According to GGA-PBEsol, a lone Co adatom on the Ga-alloyed Al(111) surface, with Ga in 25% of top-layer sites (remark: not checked against measurements; a lower route may have been missed; the adatom is metastable, as it's lower once it enters or rearranges the surface; functionals disagree on its spin; the added element's arrangement is assumed) has an adatom–surface atom exchange barrier, Eex of 0.214 eV.